Computed values

## chalcopyrite copper aluminum ditelluride, Ge atom occupying a Te lattice site (GeTe), site fraction 1/16
DFT (r2SCAN) results
a-axis lattice constant: 6.007 Å
c-axis lattice parameter: 12.00 Å
average of the 4 shortest interatomic distances from the doping site: 2.443 Å
change in cell volume per atom: -1.222 %

## IrIn2O6 in P42/mnm, (001) surface, 19.7 Å film
DFT (PBEsol) results
remark: doubtful
E_surf: 1.62 J/m^2

## Cd3HgSeTe3(010) surface in No. 8, d_slab = 11.3 Å
DFT (r2SCAN) results
electron affinity χ: 4.24 eV

## Hf2Ti3VN6 in No. 6, neutral antisite vanadium on the Ti sublattice (site 1 of 3), supercell of 24 atoms
DFT (r2SCAN) results
mean outward relaxation of the nearest neighbours around the defect: 0.008 Å
maximum atomic displacement in the host lattice: 0.044 Å

## Cr12Pd3Rh in No. 202
PET-OMat-S (machine-learned potential) results
average volume per atom: 12.6 Å3/atom

## RbNbS3(010) surface in No. 36, d_slab = 6.1 Å
HSEsol results
calculated lowest direct bandgap: 0.854 eV

## Pd9PtAl4 in No. 1, middle pair
DFT (PBEsol) results
remark: doubtful: the reference from which the result counts may be unsound
binding energy E_b of the defect pair (negative for attraction): 0.004 eV

## Co2PtNi2Al3 in No. 65, neutral vacancy on the Co sublattice (VCo), supercell of 32 atoms
DFT (r2SCAN) results
mean outward relaxation of the nearest neighbours around the defect: -0.029 Å
maximum atomic displacement in the host lattice: 0.180 Å

## SrTa4O11 in No. 182, Si atom occupying an O lattice site (SiO) (site 3 of 3), site fraction 1/22
DFT (PBEsol) results
calculated largest spacing between adjacent energy levels near the Fermi level: 2.239 eV
calculated energy gap between occupied and unoccupied states: 0.511 eV

## CrB-type scandium monosilicide in No. 63, Ta atom occupying a Sc lattice site (TaSc), site fraction 1/14
r2SCAN+SOC results
remark: doubtful: it includes the strain energy of another functional's geometry
ΔE_sub: 1.00 eV

## Cs2IrPdO6 in No. 164, neutral vacancy on the Cs sublattice (VCs), supercell of 30 atoms
DFT (r2SCAN) results
remark: not the ground state
total spin moment m_s of the cell: 8 Bohr magnetons
largest atomic spin magnetic moment: 1.135 Bohr magnetons

## Ni3Ge2 in R-3m, (0001) surface, 12.2 Å film
vdW-DF-cx results
E_vac − E_F: 4.81 eV